Simulation summary

Within hybrid DFT (HSE06), cubic uranous oxide is found to have a ΔEf of -3.79 eV/atom. In the lab, UO2 (Fm-3m) shows a formation enthalpy of -1085 kJ/mol (cubic, 298 K).
V3O2F4 (P41212) was studied in r2SCAN+rVV10, where its net spin moment equals 0.78 μ_B/atom.
Li5PO (Cmcm) was studied in a learned potential, on a structure that the potential relaxed and DFT didn't, where its volume of the MLFF-optimized structure without DFT optimization equals 11.26 Å3/atom, its MLFF formation energy E_form of the MLFF-optimised structure without DFT re-optimisation equals -1.302 eV/atom and its energy relative to competing phases from a machine-learning potential, on a geometry optimized with the potential but not with DFT equals 57 meV atom⁻¹.
Within r2SCAN+rVV10, FeLuI (P-3m1) (remark: the magnetic order is undecided) is found to have a maximum atomic magnetic moment μ_max of 1.71 Bohr magnetons, a saturation magnetization of 0.18 T, a spin polarization ratio at the Fermi energy (absolute value) of 57 % and an energy advantage of parallel spin alignment over the best alternative arrangement of 0.0 meV per magnetic atom.
Within PBE linear response, Monte Carlo, MnNiGe (P-62m) (transition: Curie) is found to have a TC from linear-response Jij of 468 K.
CoFe5Ge6 (P2/m) was studied in DFT (r2SCAN), where its ΔEf equals 0.01 eV/atom.
Within DFT (r2SCAN), In3Rh6Li7 (R-3m) is found to have a calculated density of 7.31 g/cm3, a cohesive energy Ec of 3.49 eV/atom and a total density of states (TDOS) at EF of 0.38 per eV per atom.
Within DFT (r2SCAN), Ir4CoGd (P6_3/mmc) is found to have a maximum atomic magnetic moment μ_max of 7.03 Bohr magnetons, a saturation magnetization of 0.00 T, a spin polarization ratio at the Fermi energy (absolute value) of 0.0 % and an energy advantage of parallel spin alignment over the best alternative arrangement of -68 meV per magnetic atom.
Within r2SCANh, strontium zincate (SrZnO2) (Pnma) is found to have a ΔEf of -2.33 eV/atom.
AuZnKS2 (Cmme) was studied in r2SCAN+rVV10, where its net spin moment equals 0.00 μ_B/atom.
Pb3Ca2O8 (R-3m) was studied in r2SCAN+rVV10, where its ΔEf equals -1.76 eV/atom.
Within DFT (r2SCAN), ZrLaGe (I4/mmm) is found to have a volume per atom of 26.0 Å3/atom.